First-principles data

At the LAK level, Pd2 Pt3 (No. 164) (lattice parameters set to Pt3Au2 values) shows an electronic DOS in a window of about ±0.2 eV centered on the Fermi energy of 1.825 states/eV per atom.
According to LDA, V1 W2 Zr1 (No. 123) (lattice parameters set to NbVW2 values) has an electronic DOS in a window of about ±0.2 eV centered on the Fermi energy of 1.059 states/eV per atom and a ⟨v_F⟩ of 4.852 10⁵ m/s.
According to PBEsol, Pd1 Sn1 Y2 (No. 38) has an electronic DOS in a window of about ±0.2 eV centered on the Fermi energy of 0.619 states/eV per atom, a ⟨v_F⟩ of 3.190 10⁵ m/s, a G_Hill of 30.80 GPa, a Young's modulus E in the Hill approximation of 81.80 GPa, a ħω_p (directional average) of 2.781 eV and a directionally averaged resistivity–mean free path product of 24.29 10⁻¹⁶ Ω m².
In the lab, Cu3Al (bcc, Im-3m) shows a Young's modulus of 81.4 GPa (polycrystal, 873 K). At the r²SCAN level, L12 Cu3Al (Pm-3m) shows an electronic DOS in a window of about ±0.2 eV centered on the Fermi energy of 0.283 states/eV per atom, a ⟨v_F⟩ of 11.08 10⁵ m/s, a G_Hill of 50.22 GPa, a Young's modulus E in the Hill approximation of 135.4 GPa, an energy relative to the Fm-3m phase of -6.45 meV per atom and a ν_H of 0.348.
According to PBEsol, Co5 Mo1 (No. 65) has an electronic DOS in a window of about ±0.2 eV centered on the Fermi energy of 1.297 states/eV per atom, a spin polarization near the Fermi level of -23.65 %, a G_Hill of 127.7 GPa, a Young's modulus E in the Hill approximation of 326.1 GPa, a largest local magnetic moment (spin contribution) of 1.143 Bohr magnetons and a ν_H of 0.277.
According to AM05, Al1 As3 In4 Sb2 (No. 160) (under biaxial strain of -0.75% in the (0001) plane) has an electronic DOS in a window of about ±0.2 eV centered on the Fermi energy of 0.038 states/eV per atom.
At the HSE06 level, MgLu3N (Pm-3m) (remark: doubtful: the average over energy may be far from the value at the Fermi level itself, and can even change the other way) shows an electronic DOS in a window of about ±0.2 eV centered on the Fermi energy of 0.566 states/eV per atom.
At the r²SCAN level, P2 Sc1 Ta1 (No. 123) shows an electronic DOS in a window of about ±0.2 eV centered on the Fermi energy of 0.478 states/eV per atom, a ⟨v_F⟩ of 7.099 10⁵ m/s, a ħω_p (directional average) of 6.442 eV, an in-plane Drude plasma frequency of 6.263 eV, a bare c-axis plasma frequency ω_p,c of 6.786 eV and a directionally averaged resistivity–mean free path product of 9.132 10⁻¹⁶ Ω m².
According to r²SCAN, Cu3Au-type Ni3Sn (+3% biaxial (001) strain at constant perpendicular cell length) has an electronic DOS in a window of about ±0.2 eV centered on the Fermi energy of 0.701 states/eV per atom, a ⟨v_F⟩ of 1.441 10⁵ m/s, an E_strain of 26.64 meV per atom and a direction-averaged in-plane stress σ_ip (positive for tension) of 10.51 GPa.
At the WC level, TaAu3 (P-6m2) shows an electronic DOS in a window of about ±0.2 eV centered on the Fermi energy of 0.455 states/eV per atom and a ⟨v_F⟩ of 6.113 10⁵ m/s.
According to LDA (VWN), LuHfN (P-6m2) has an electronic DOS in a window of about ±0.2 eV centered on the Fermi energy of 0.386 states/eV per atom.
According to PBEsol, As1 Fe3 Pt3 Sb2 (No. 174) (lattice parameters set to Fe3Ni3Sb2As values) has an electronic DOS in a window of about ±0.2 eV centered on the Fermi energy of 0.744 states/eV per atom, a spin polarization near the Fermi level of -50.63 % and a largest local magnetic moment (spin contribution) of 2.101 Bohr magnetons.
According to HSE06, O2 Pd1 Ru1 (No. 166) has an electronic DOS in a window of about ±0.2 eV centered on the Fermi energy of 0.421 states/eV per atom and a ⟨v_F⟩ of 4.949 10⁵ m/s.
According to LDA, TaNb4 (I4/mmm) (on the lattice of TaMo4) has an electronic DOS in a window of about ±0.2 eV centered on the Fermi energy of 1.332 states/eV per atom.
At the HSEsol level, Ir2 Ni1 Pt1 (No. 119) shows an electronic DOS in a window of about ±0.2 eV centered on the Fermi energy of 0.816 states/eV per atom and a ⟨v_F⟩ of 4.703 10⁵ m/s.
According to HISS+SOC, Rh3 Ti2 Y1 (No. 123) (lattice parameters set to YHf2Rh3 values) (remark: doubtful) has an electronic DOS in a window of about ±0.2 eV centered on the Fermi energy of 0.271 states/eV per atom.
At the mBEEF level, As1 Co2 La1 Si1 (No. 107) shows an electronic DOS in a window of about ±0.2 eV centered on the Fermi energy of 0.502 states/eV per atom, a spin polarization near the Fermi level of 1.08 % and a largest local magnetic moment (spin contribution) of 0.883 Bohr magnetons.
At the LDA level, Ag1 Mg1 Pd1 Sr1 (No. 160) shows an electronic DOS in a window of about ±0.2 eV centered on the Fermi energy of 0.361 states/eV per atom and a ⟨v_F⟩ of 7.599 10⁵ m/s.
At the PBEsol level, Ga1 O6 V3 (No. 146) shows an electronic DOS in a window of about ±0.2 eV centered on the Fermi energy of 0.714 states/eV per atom, a spin polarization near the Fermi level of 98.03 %, a G_Hill of 53.13 GPa, a Young's modulus E in the Hill approximation of 148.1 GPa, a stiffness matrix element C11 of 293.2 GPa and a stiffness matrix element C12 of 221.3 GPa.
According to optB88-vdW, stannite Cu2MnSnSe4 has an electronic DOS in a window of about ±0.2 eV centered on the Fermi energy of 0.141 states/eV per atom, a spin polarization near the Fermi level of 17.00 % and a largest local magnetic moment (spin contribution) of 4.110 Bohr magnetons.
According to HSE06, Cu1 Ir1 Pt1 (No. 129) has an electronic DOS in a window of about ±0.2 eV centered on the Fermi energy of 0.415 states/eV per atom, a G_Hill of 122.2 GPa, a Young's modulus E in the Hill approximation of 312.9 GPa, a stiffness matrix element C11 of 461.4 GPa, a stiffness matrix element C12 of 134.1 GPa and a stiffness matrix element C13 of 177.5 GPa.
At the vdW-DF2 level, Ga1 Ti1 Zn2 (No. 123) (lattice parameters set to VZn2Ga values) shows an electronic DOS in a window of about ±0.2 eV centered on the Fermi energy of 0.409 states/eV per atom and a ⟨v_F⟩ of 4.820 10⁵ m/s.
According to HSE06, Sc4GeSe2S (P2/m) has an electronic DOS in a window of about ±0.2 eV centered on the Fermi energy of 0.303 states/eV per atom.
At the v2-sregTM level, ScTiNi2 (P4/mmm) shows an electronic DOS in a window of about ±0.2 eV centered on the Fermi energy of 0.933 states/eV per atom and a ⟨v_F⟩ of 3.355 10⁵ m/s.